Simulation summary

CsRbTiF6 (P312)
functional: r²SCAN
number of 2p electrons per fluorine atom in filled states: 5.6
occupied F 2p band center relative to the valence band maximum: -1.07 eV

Tb6Mn23 (Fm-3m)
functional: r²SCAN
number of 5d electrons per terbium atom in filled states: 2.4
Tb 5d-band center vs. E_F (occupied states): -1.95 eV
number of 3d electrons per manganese atom in filled states: 5.6
Mn 3d-band center vs. E_F (occupied states): -3.07 eV